Relaxed structures from a DFT study of Nb on Al's site in GaAl3P4 (P-43m)

They can include metastable forms and reference structures, such as a clean host or a free molecule. Learned potentials proposed many of the starting structures, and made any amorphous part.

A periodic cell (Al17Ga6NbP24, net moment 2 μB), relaxed in HSE06 with forces of up to 0.11 eV/Å left:
48
Lattice="-5.4726 -5.4726 5.4726 -5.4726 5.4726 5.4726 -5.4726 0 -10.9453" pbc="T T T"
P -6.883 1.314 -6.796
Al -8.197 -2.74 -5.483
Al -8.226 2.729 -5.461
Ga -5.475 -0.031 -5.448
P -9.54 -4.155 -4.147
P -6.85 -1.389 -4.078
P -9.585 1.372 -4.093
P -4.098 1.36 -4.106
Nb -10.948 -2.728 -2.734
Al -5.476 -2.738 -2.711
Al -8.193 0.023 -2.734
Al -2.736 -0.003 -2.737
Al -10.948 2.737 -2.735
P -6.854 -4.11 -1.364
P -4.1 -1.368 -1.363
P -12.31 1.372 -1.376
P -6.828 1.386 -1.372
P -9.577 4.101 -1.371
P -9.53 -1.32 -1.32
Al -8.195 -2.736 0.021
Ga -10.946 0.024 0.021
Ga -5.473 0.001 -0.001
Al -8.212 2.736 -0.004
P -12.305 -1.385 1.361
P -6.839 -1.362 1.382
P -1.371 -1.371 1.372
P -9.577 1.39 1.387
P -4.096 1.362 1.365
P -6.845 4.104 1.361
Al -10.933 -2.737 2.726
Al -5.488 -2.739 2.744
Al -13.668 -0.023 2.732
Al -8.212 0.006 2.736
Al -2.754 -0.023 2.741
Al -5.472 2.735 2.713
P -6.849 -4.11 4.107
P -9.582 -1.364 4.091
P -4.118 -1.387 4.11
P -6.844 1.389 4.085
P -4.097 4.084 4.08
Ga -5.473 0.025 5.449
Ga -5.474 5.443 5.448
Al -8.226 -2.736 5.455
Ga -10.947 0.002 5.471
Al -8.208 2.737 5.476
P -6.889 -1.319 6.792
P -9.59 1.385 6.843
Al -8.226 0.022 8.206

A periodic cell (Al17Ga6NbP24, charge -2, net moment 4 μB), relaxed in HSE06:
48
Lattice="-5.4726 -5.4726 5.4726 -5.4726 5.4726 5.4726 -5.4726 0 -10.9453" pbc="T T T"
P -6.837 -1.359 -9.567
Al -8.211 0.009 -8.192
P -9.568 -1.387 -6.837
P -6.908 1.318 -6.763
Al -8.195 -2.758 -5.473
Ga -5.496 -0.011 -5.452
Al -8.226 2.716 -5.469
P -9.521 -4.137 -4.171
P -6.85 -1.4 -4.072
P -9.59 1.357 -4.097
P -4.099 1.362 -4.101
Nb -10.958 -2.749 -2.725
Al -5.477 -2.737 -2.71
Al -8.226 -0.014 -2.724
Al -2.739 -0.003 -2.736
Al -10.945 2.717 -2.735
P -6.845 -4.108 -1.359
P -4.106 -1.362 -1.354
P -12.303 1.357 -1.379
P -6.839 1.388 -1.386
P -9.583 4.115 -1.375
P -9.512 -1.342 -1.298
Al -8.204 -2.732 0.013
Ga -16.395 -0.008 -0.015
Ga -10.929 -0.006 0.006
Ga -5.491 0.01 0.003
Al -8.22 2.744 -0.016
P -12.324 -1.38 1.362
P -6.835 -1.366 1.399
P -9.576 1.399 1.388
P -4.104 1.367 1.359
P -6.844 4.113 1.352
Al -10.947 -2.728 2.713
Al -13.689 0.014 2.718
Al -8.207 0.023 2.738
Al -5.473 2.742 2.711
Al -5.476 -2.731 2.758
P -6.851 -4.112 4.102
P -9.586 -1.364 4.074
P -6.839 1.403 4.086
P -4.097 4.078 4.076
Al -8.217 -2.729 5.458
Ga -10.931 0.01 5.466
Ga -5.483 -0.01 5.461
Al -8.198 2.748 5.486
P -6.901 -1.34 6.764
P -9.58 1.388 6.854
Al -8.195 -0.014 8.191

A periodic cell (Al17Ga6NbP24, charge -1, net moment 1 μB), relaxed in HSE06:
48
Lattice="-5.4726 -5.4726 5.4726 -5.4726 5.4726 5.4726 -5.4726 0 -10.9453" pbc="T T T"
Al -8.221 -0.023 -8.192
P -6.87 1.321 -6.823
Al -8.208 -2.751 -5.477
Ga -5.506 -0.038 -5.462
Al -8.21 2.715 -5.489
P -9.531 -4.166 -4.147
P -6.853 -1.405 -4.068
P -4.103 1.347 -4.111
P -9.576 1.378 -4.107
P -12.314 4.098 -4.102
Nb -10.927 -2.738 -2.738
Al -5.481 -2.743 -2.704
Al -8.204 0.015 -2.737
Al -2.735 -0.003 -2.739
Al -10.945 2.727 -2.743
P -4.1 -1.368 -1.359
P -12.314 1.376 -1.379
P -6.829 1.382 -1.379
P -9.578 4.088 -1.37
P -9.522 -1.328 -1.327
Al -8.207 -2.74 0.012
Ga -10.935 0.012 0.004
Ga -5.476 0.002 0
Al -8.214 2.731 -0.006
P -12.304 -1.393 1.353
P -6.842 -1.369 1.38
P -9.585 1.389 1.388
P -4.086 1.355 1.357
P -6.843 4.106 1.354
Al -10.933 -2.74 2.716
Al -5.487 -2.74 2.749
Al -13.673 -0.035 2.723
Al -8.208 0.011 2.731
Al -5.461 2.733 2.699
P -6.849 -4.116 4.108
P -9.576 -1.37 4.083
P -4.119 -1.391 4.109
P -12.328 1.35 4.109
P -6.835 1.395 4.07
P -4.087 4.076 4.059
Ga -5.448 5.436 5.447
Al -8.206 -2.728 5.466
Ga -10.938 0 5.466
Ga -5.489 0.016 5.458
Al -8.197 2.734 5.473
P -6.872 -1.338 6.81
P -9.588 1.39 6.841
Al -8.21 0.013 8.188

A periodic cell (Al17Ga6NbP24, charge -1, net moment 3 μB), relaxed in HSE06:
48
Lattice="-5.4726 -5.4726 5.4726 -5.4726 5.4726 5.4726 -5.4726 0 -10.9453" pbc="T T T"
P -6.947 1.295 -6.777
Al -8.181 -2.745 -5.479
Ga -5.486 -0.022 -5.467
Al -8.235 2.726 -5.472
Ga -10.927 5.455 -5.485
P -9.478 -4.163 -4.17
P -6.831 -1.392 -4.084
P -9.589 1.366 -4.091
Nb -10.951 -2.791 -2.73
Al -8.197 0.003 -2.741
Al -2.734 -0.001 -2.74
Al -10.948 2.729 -2.741
P -4.097 -1.366 -1.362
P -12.302 1.363 -1.387
P -6.832 1.389 -1.383
P -9.572 4.107 -1.382
P -9.503 -1.336 -1.345
Al -8.187 -2.727 0.003
Ga -10.926 -0.008 -0.016
Ga -5.481 0.007 -0.006
Al -8.214 2.739 -0.013
P -12.298 -1.396 1.343
P -9.562 -4.113 1.354
P -6.836 -1.361 1.386
P -1.374 -1.363 1.371
P -9.577 1.383 1.373
P -4.102 1.359 1.363
P -6.843 4.106 1.354
Al -10.932 -2.741 2.713
Al -5.49 -2.744 2.749
Al -13.648 -0.027 2.715
Al -8.207 0.019 2.733
Al -2.772 -0.032 2.75
Al -5.472 2.735 2.712
Al -10.937 2.732 2.753
P -6.857 -4.112 4.115
P -9.582 -1.363 4.076
P -4.122 -1.404 4.12
P -12.31 1.359 4.103
P -6.833 1.385 4.087
P -4.105 4.085 4.077
Al -8.229 -2.723 5.465
Ga -10.934 0.005 5.47
Ga -5.484 -0.006 5.476
Al -8.198 2.737 5.475
P -6.901 -1.336 6.804
P -9.584 1.39 6.846
Al -8.214 0.003 8.198

A periodic cell (Al17Ga6NbP24, charge +2), relaxed in DD-RSH-CAM:
48
Lattice="-5.4726 -5.4726 5.4726 -5.4726 5.4726 5.4726 -5.4726 0 -10.9453" pbc="T T T"
P -6.854 1.351 -6.828
Al -8.183 -2.684 -5.502
Ga -5.4 -0.041 -5.428
Al -8.238 2.787 -5.441
P -9.575 -4.114 -4.112
P -6.838 -1.374 -4.096
P -9.569 1.378 -4.103
Al -8.168 0.038 -2.773
Nb -10.952 -2.725 -2.73
Al -2.737 -0.014 -2.737
Al -10.947 2.74 -2.737
Al -5.471 2.735 -2.718
P -6.831 -4.098 -1.372
P -4.096 -1.375 -1.373
P -12.326 1.381 -1.369
P -6.839 1.366 -1.365
P -9.568 4.077 -1.37
P -9.559 -1.348 -1.35
Al -8.172 -2.78 0.034
Ga -5.469 -0.015 -0.009
Al -8.196 2.724 0.006
Ga -10.994 0.049 0.051
P -9.571 -4.093 1.389
P -12.32 -1.369 1.389
P -6.845 -1.367 1.368
P -9.559 1.369 1.377
P -4.117 1.374 1.372
P -6.85 4.098 1.37
Al -5.475 -2.738 2.718
Al -8.21 -0.017 2.736
Al -2.763 -0.024 2.677
Al -10.927 2.733 2.743
Al -5.494 2.733 2.73
Al -13.658 -0.022 2.795
P -6.85 -4.093 4.083
P -9.574 -1.368 4.103
P -4.101 -1.371 4.087
P -6.86 1.368 4.096
P -4.112 4.098 4.097
Al -8.249 -2.781 5.439
Ga -5.426 0.048 5.42
Ga -5.548 5.433 5.426
Ga -10.95 -0.014 5.478
Al -8.223 2.724 5.465
P -6.861 -1.349 6.823
P -9.581 1.366 6.837
P -6.851 4.078 6.84
Al -8.253 0.037 8.245

A periodic cell (Al17Ga6NbP24, charge +1, net moment 1 μB), relaxed in DD-RSH-CAM with forces of up to 0.16 eV/Å left:
48
Lattice="-5.4726 -5.4726 5.4726 -5.4726 5.4726 5.4726 -5.4726 0 -10.9453" pbc="T T T"
P -6.847 1.306 -6.83
Al -8.204 -2.726 -5.483
Al -8.213 2.75 -5.47
Ga -5.442 -0.047 -5.439
P -9.579 -4.159 -4.115
P -6.849 -1.397 -4.087
P -9.563 1.374 -4.111
Al -8.176 0.027 -2.759
Nb -10.95 -2.725 -2.733
Al -2.735 -0.006 -2.74
Al -10.94 2.734 -2.742
P -4.094 -1.377 -1.374
P -12.321 1.379 -1.374
P -6.834 1.375 -1.372
P -9.568 4.082 -1.371
P -9.561 -1.317 -1.347
Al -8.196 -2.761 0.01
Ga -10.97 0.037 0.038
Ga -5.467 -0.009 -0.012
Al -8.203 2.726 0.002
P -9.571 -4.106 1.373
P -12.305 -1.39 1.374
P -6.848 -1.37 1.361
P -9.567 1.378 1.385
P -4.097 1.365 1.364
P -6.848 4.099 1.364
Al -10.929 -2.742 2.744
Al -5.483 -2.741 2.721
Al -8.206 -0.008 2.731
Al -2.757 -0.034 2.703
Al -5.482 2.727 2.711
Al -13.66 -0.033 2.759
Al -10.938 2.729 2.752
P -6.842 -4.106 4.09
P -9.565 -1.37 4.102
P -4.107 -1.392 4.093
P -12.319 1.364 4.098
P -6.851 1.379 4.082
P -4.098 4.075 4.075
Ga -5.446 0.035 5.424
Ga -5.499 5.428 5.43
Al -8.218 -2.762 5.453
Ga -10.947 -0.009 5.473
Al -8.213 2.727 5.466
P -6.855 -1.318 6.812
P -9.581 1.373 6.837
P -6.843 4.081 6.837
Al -8.238 0.027 8.224

A periodic cell (Al17Ga6NbP24, net moment 2 μB), relaxed in DD-RSH-CAM:
48
Lattice="-5.4726 -5.4726 5.4726 -5.4726 5.4726 5.4726 -5.4726 0 -10.9453" pbc="T T T"
P -6.89 1.316 -6.798
Al -8.195 -2.741 -5.484
Al -8.228 2.729 -5.46
Ga -5.475 -0.03 -5.449
P -9.534 -4.153 -4.144
P -6.852 -1.391 -4.076
P -9.583 1.374 -4.089
P -4.095 1.363 -4.104
Nb -10.949 -2.728 -2.734
Al -5.477 -2.738 -2.712
Al -8.191 0.024 -2.734
Al -2.736 -0.003 -2.737
Al -10.948 2.738 -2.735
P -6.856 -4.108 -1.367
P -4.098 -1.371 -1.365
P -12.312 1.374 -1.38
P -6.829 1.389 -1.374
P -9.574 4.098 -1.374
P -9.524 -1.322 -1.322
Al -8.193 -2.736 0.022
Ga -10.945 0.023 0.02
Ga -5.473 0 -0.001
Al -8.212 2.736 -0.004
P -12.307 -1.389 1.363
P -6.841 -1.364 1.386
P -1.374 -1.373 1.374
P -9.575 1.392 1.389
P -4.094 1.364 1.368
P -6.848 4.101 1.363
Al -10.933 -2.737 2.725
Al -5.488 -2.739 2.744
Al -13.666 -0.023 2.732
Al -8.211 0.007 2.736
Al -2.756 -0.024 2.741
Al -5.472 2.735 2.713
P -6.852 -4.107 4.105
P -9.58 -1.366 4.087
P -4.116 -1.391 4.109
P -6.846 1.391 4.083
P -4.095 4.082 4.078
Ga -5.473 5.445 5.449
Al -8.227 -2.736 5.454
Ga -10.947 0.001 5.471
Ga -5.473 0.024 5.45
Al -8.207 2.737 5.476
P -6.895 -1.321 6.794
P -9.588 1.389 6.845
Al -8.228 0.023 8.205

A periodic cell (Al17Ga6NbP24, charge -2, net moment 4 μB), relaxed in DD-RSH-CAM:
48
Lattice="-5.4726 -5.4726 5.4726 -5.4726 5.4726 5.4726 -5.4726 0 -10.9453" pbc="T T T"
P -6.839 -1.361 -9.564
Al -8.215 0.006 -8.195
P -9.566 -1.391 -6.838
P -6.919 1.321 -6.768
Al -8.19 -2.757 -5.475
Ga -5.494 -0.007 -5.456
Al -8.23 2.717 -5.467
P -9.512 -4.133 -4.167
P -6.85 -1.399 -4.073
P -9.587 1.358 -4.092
P -4.096 1.365 -4.098
Nb -10.957 -2.753 -2.725
Al -5.476 -2.737 -2.712
Al -8.221 -0.011 -2.724
Al -2.739 -0.003 -2.736
Al -10.945 2.716 -2.735
P -6.846 -4.104 -1.362
P -4.103 -1.365 -1.357
P -12.306 1.358 -1.383
P -6.841 1.392 -1.386
P -9.581 4.112 -1.378
P -9.506 -1.347 -1.304
Al -8.201 -2.732 0.015
Ga -16.397 -0.004 -0.011
Ga -10.93 -0.007 0.003
Ga -5.49 0.009 0.003
Al -8.221 2.744 -0.015
P -12.326 -1.384 1.363
P -6.837 -1.367 1.403
P -9.575 1.399 1.388
P -4.103 1.371 1.362
P -6.847 4.109 1.356
Al -10.947 -2.727 2.714
Al -13.685 0.011 2.72
Al -8.206 0.024 2.739
Al -5.473 2.743 2.713
Al -5.476 -2.73 2.757
P -6.853 -4.108 4.099
P -9.584 -1.365 4.071
P -6.839 1.403 4.086
P -4.097 4.079 4.077
Al -8.22 -2.73 5.455
Ga -10.933 0.009 5.466
Ga -5.483 -0.012 5.464
Al -8.197 2.749 5.485
P -6.906 -1.345 6.77
P -9.578 1.392 6.854
Al -8.2 -0.011 8.191

A periodic cell (Al17Ga6NbP24, charge -1, net moment 1 μB), relaxed in DD-RSH-CAM:
48
Lattice="-5.4726 -5.4726 5.4726 -5.4726 5.4726 5.4726 -5.4726 0 -10.9453" pbc="T T T"
P -6.879 1.325 -6.829
Al -8.204 -2.748 -5.48
Ga -5.503 -0.035 -5.468
Al -8.216 2.714 -5.491
P -9.515 -4.169 -4.147
P -6.851 -1.406 -4.071
P -4.102 1.348 -4.107
P -9.573 1.378 -4.103
Nb -10.917 -2.737 -2.737
Al -5.476 -2.744 -2.711
Al -8.198 0.016 -2.742
Al -2.736 -0.005 -2.739
Al -10.948 2.726 -2.745
P -4.097 -1.372 -1.362
P -12.319 1.377 -1.385
P -6.833 1.383 -1.378
P -9.575 4.083 -1.372
P -9.501 -1.327 -1.32
Al -8.198 -2.746 0.02
Ga -10.947 0.005 0
Ga -5.475 0 0
Al -8.213 2.733 -0.004
P -12.312 -1.4 1.356
P -6.842 -1.368 1.387
P -1.374 -1.374 1.374
P -9.584 1.381 1.38
P -4.088 1.363 1.359
P -6.845 4.102 1.359
Al -10.937 -2.741 2.719
Al -5.487 -2.74 2.749
Al -13.667 -0.039 2.732
Al -8.209 0.012 2.732
Al -2.755 -0.021 2.749
Al -5.462 2.734 2.705
P -6.855 -4.11 4.103
P -9.576 -1.37 4.079
P -4.116 -1.395 4.108
P -12.324 1.355 4.105
P -6.836 1.394 4.071
Ga -5.457 5.442 5.448
Al -8.211 -2.728 5.464
Ga -10.94 -0.001 5.467
Ga -5.486 0.013 5.462
Al -8.196 2.734 5.472
P -6.881 -1.34 6.814
P -9.588 1.396 6.84
Al -8.217 0.018 8.187
P -9.558 -1.392 9.534

A periodic cell (Al17Ga6NbP24, charge -1, net moment 3 μB), relaxed in DD-RSH-CAM:
48
Lattice="-5.4726 -5.4726 5.4726 -5.4726 5.4726 5.4726 -5.4726 0 -10.9453" pbc="T T T"
P -6.953 1.299 -6.78
Al -8.178 -2.745 -5.479
Ga -5.482 -0.02 -5.469
Al -8.237 2.725 -5.472
Ga -10.928 5.457 -5.481
P -9.473 -4.157 -4.165
P -6.832 -1.393 -4.083
P -9.585 1.368 -4.086
Nb -10.952 -2.791 -2.729
Al -8.193 0.003 -2.741
Al -2.734 -0.002 -2.741
Al -10.95 2.728 -2.741
P -4.094 -1.371 -1.366
P -12.306 1.365 -1.391
P -6.836 1.392 -1.384
P -9.569 4.104 -1.388
P -9.496 -1.339 -1.35
Al -8.185 -2.728 0.002
Ga -10.926 -0.011 -0.019
Ga -5.48 0.007 -0.006
Al -8.214 2.741 -0.013
P -12.303 -1.399 1.345
P -9.559 -4.108 1.359
P -6.841 -1.364 1.388
P -1.379 -1.367 1.375
P -9.572 1.384 1.373
P -4.101 1.363 1.368
P -6.844 4.102 1.359
Al -10.934 -2.74 2.714
Al -5.491 -2.743 2.748
Al -13.646 -0.025 2.715
Al -8.207 0.019 2.734
Al -2.773 -0.033 2.749
Al -10.934 2.732 2.749
Al -5.472 2.735 2.716
P -6.861 -4.109 4.111
P -9.579 -1.367 4.071
P -4.119 -1.409 4.118
P -12.311 1.365 4.098
P -6.835 1.386 4.087
P -4.103 4.084 4.077
Al -8.231 -2.724 5.464
Ga -10.934 0.005 5.469
Ga -5.482 -0.009 5.478
Al -8.199 2.736 5.475
P -6.907 -1.34 6.807
P -9.582 1.393 6.849
Al -8.216 0.003 8.197
